Calculated properties

Q: What does DFT-LDA give for CdGe3I8 (#166) (remark: doubtful: it includes the strain energy of another functional's geometry)?
A: The energy of mixing ΔE_mix (reference states: GeI2 and CdI2, both in space group R-3m) is 3.958 meV per atom.